First-principles data

## Al<sub>4</sub>NP<sub>2</sub>As in Pmm2, neutral missing N atom, pure-element reservoirs, 32-atom supercell
vdW-DF results
remark: doubtful: it includes the strain energy of another functional's geometry
formation enthalpy: 3.77 eV